* low-density a-InGaZnO$_4$ (ρ = 5.24 g/cm³), O atom (bonded to 2 In, 1 Ga and 1 Zn; 3.86 Å from the defect) at interstitial H (charge +1; as a hydroxyl; nearest metals Ga at 2.4 Å, Zn at 2.4 Å, In at 3.1 Å, Ga at 3.3 Å and Ga at 3.3 Å): HSE06 on r2SCAN geometries (remark: such values missed their lab check; a learned potential made the glass; the sign means little, as η is near 1) ¹⁷O C_Q -2.40 MHz